crystal & case & method & computed band gap [eV] \\
\hline
Au3Ag6In2 & (001) film, about 10 Å thick (on the ordered crystal's own axes), with Co for the outermost Ag & hybrid DFT (HSE06) & 0.00 \\